DFT results

## Ca₂TaPt₃Ge₄ (calcium tantalum platinum germanide) [P4̄m2, tetragonal], neutral Pt monovacancy (8-fold site), 30-atom cell
DFT-HSE06 results
density of states within about 0.4 eV of the Fermi level: 0.337 states/eV per atom

## Ca₂MnO₄ (calcium manganese oxide), (010) film, about 14 Å thick (on the ordered crystal's own axes), with Mg for the outermost Ca
DFT-HSE06 results
electron affinity: 4.71 eV

## BaAl₂S₄ (barium aluminum sulfide) [P4/nbm, tetragonal], neutral Al self-interstitial, 28-atom cell
EV93 results
net spin moment of the cell: 1 μB
largest spin moment on one atom: 0.111 μB

## Ga₄Si₂SeS [I4̄, tetragonal]
DFT-PBEsol results
remark: doubtful: two programs disagree under PBEsol
mean electron mass: 0.09 m_e

## GdCoBC [Cc, monoclinic]
DFT-PBEsol results
energy of formation: -0.39 eV/atom

## TiSiGe [Fdd2, orthorhombic], (010) face, 6.5 Å film
DFT (LDA) results
work function: 4.20 eV

## epsilon-Ti2N [P42/mnm], In substituting for Ti, 1 in 16
rev-vdW-DF2 results
density of states within about 0.4 eV of the Fermi level: 0.561 states/eV per atom

## Sc₄InAl₂N₇ (scandium indium aluminum nitride) [Cm, monoclinic], neutral Sc monovacancy (site 4 of 4), 42-atom cell, from the pure elements
DFT-HSE06 results
defect formation energy: 10.49 eV

## SrRhAs (strontium rhodium arsenide) [P6₃/mmc, hexagonal], Y-on-Sr substitution, 1 in 8
DFT-HSE06 results
density of states within about 0.4 eV of the Fermi level: 0.600 states/eV per atom

## MgCdZn₂S₄ (magnesium cadmium zinc sulfide) [P3m1, trigonal], In-on-Cd substitution, 1 in 4
PET-OMAD-S (machine-learned potential) results
substitution energy: 0.62 eV

## L12 TaCo₃, (311) face, 4.3 Å film
optB88-vdW results
net moment: 0.48 μB/atom

## YRhGe (yttrium rhodium germanide) [Pnma, orthorhombic], (110) face, 5.4 Å film
DFT-HSE06 results
density of states within about 0.2 eV of the Fermi level: 0.427 states/eV per atom

## half-Heusler HfRuSb, (110) face, 17.7 Å film
r2SCAN+SOC results
calculated band gap: 0.00 eV

## La2RuIrP2O2 [P-4m2], neutral P vacancy, 32-atom cell, from the pure elements
PET-OMAD-S (machine-learned potential) results
defect formation energy: 3.04 eV

## BaCaCdSb2 [Cmc21], (100) surface, 7.1 Å film
DFT-PBEsol results
ionization energy: 3.72 eV

## V4ZnC2S [P-6m2], (11-20) surface, 4.5 Å film
PBEsol+DMFT results
largest lasting moment of a d shell in the paramagnet: 0.204 μB
largest instantaneous moment of a d shell: 1.843 μB
mass enhancement of the quasiparticles: 1.215